Computed values

1. zinc-blende GaP (space group F-43m), Pt on Ga's site, charge -2, spin 1/2, about Cs symmetry, nucleus: P with 3 Ga at 2.31 to 2.33 Å and 1 Pt at 2.32 Å, 2.32 Å from the atom with the most spin, mean of 2 alike: DD-PBE0 on HSE06 geometries (remark: the isotropic part lacks core polarization) isotropic ³¹P hyperfine coupling a 29.6 MHz, axial ³¹P hyperfine coupling b (A∥ = a + 2b) 13.5 MHz
2. InP, V_P-Se_P complex, charge +1, spin 1/2, about C1 symmetry, nucleus: P with 4 In at 2.55 to 2.56 Å, 2.56 Å from the atom with the most spin: r2SCAN on HSE06 geometries (remark: this charge is never the stable one; the isotropic part lacks core polarization) isotropic ³¹P hyperfine coupling a 112 MHz, axial ³¹P hyperfine coupling b (A∥ = a + 2b) 16.1 MHz